First-principles data

Task: estimate the hybrid DFT (HSE06) result for a 2D form of Sb4SSeTe4.
Answer: calculated largest Eg near the Fermi energy 1.125 eV and calculated highest occupied to lowest unoccupied eigenvalue gap 1.125 eV

Task: estimate the DFT (PBEsol) result for a neutral Pt-on-Cu antisite defect in Pt2CuZn (#139) (32-atom host supercell, chemical potentials taken from the elemental phases).
Answer: E_f 0.6 eV

Q: What does hybrid DFT (HSE06) give for Cu substituting for Ir in Sc4IrBi2 (C2/c) (1 in 4) (remark: doubtful: the cell isn't fully relaxed)?
A: The energy of substitution is 2.0 eV.

Q: What does r²SCAN+rVV10 give for a 2D form of Ni5SnSe2 (#139) (2L)?
A: The cleaving energy is 0.5 J m⁻².

Task: estimate the hybrid DFT (HSE06) result for TiNb3MoNi (I4/mmm) (remark: doubtful: the cell and its end members may not have kept one structure).
Answer: energy of mixing ΔE_mix (reference states: Ti4MoNi and Nb4MoNi, both in space group P4/mmm) -62.13 meV per atom

Task: estimate the HISS result for a neutral Sc self-interstitial in Sc3Se (#62) (supercell of 32 atoms).
Answer: D(E) averaged from about 0.4 eV below to about 0.4 eV above EF 0.562 states/eV per atom

Task: estimate the DFT-LDA result for the (110) surface of RuIr3 (P4/mmm) (7.6 Å film).
Answer: D(E) averaged from about 0.2 eV below to about 0.2 eV above EF 1.461 states/eV per atom

Q: What does MS0 give for Cr substituting for Mo in Ti2MoPd (#123) (1/8 substitution) (remark: doubtful: it includes the strain energy of another functional's geometry)?
A: The energy of substitution is 0.5 eV.

Task: estimate the DFT (r2SCAN) result for Si substituting for Pt in L12 MnPt3 (Pm-3m) (1 in 24) (remark: doubtful: it includes the strain energy of another functional's geometry).
Answer: energy of substitution -0.9 eV

Q: What does r²SCAN+D3(BJ) give for P substituting for O (site 2 of 3) in Ru2O5 (#15) (1/20 substitution)?
A: The D(E) averaged from about 0.4 eV below to about 0.4 eV above EF is 0.604 states/eV per atom.

Task: estimate the HSEsol result for the (10-10) surface of Co3Zn (R-3m) (4.3 Å film) (remark: doubtful: it includes the strain energy of another functional's geometry).
Answer: surface formation energy 2.0 J m⁻²

Task: estimate the HSE06+D3(BJ) result for a sheet of Mo3S2Se3Te (Cm) (2 layers).
Answer: calculated bandgap 1.1 eV

Q: What does mTASK give for Si substituting for C in Ta3CN2 (#187) (12.5% Si doping)?
A: The D(E) averaged from about 0.4 eV below to about 0.4 eV above EF is 0.375 states/eV per atom.

Task: estimate the r²SCAN+SOC result for Cd4Zn2S5Te (#156).
Answer: calculated largest Eg near the Fermi energy 0.451 eV and calculated highest occupied to lowest unoccupied eigenvalue gap 0.451 eV

Q: What does HISS give for FePt4Pd (#123)?
A: The magnetic moment is 0.8 μB per atom.

Task: estimate the DFT (PBEsol) result for Si substituting for Al in ZrIn2Al (#139) (1/9 substitution).
Answer: D(E) averaged from about 0.4 eV below to about 0.4 eV above EF 0.309 states/eV per atom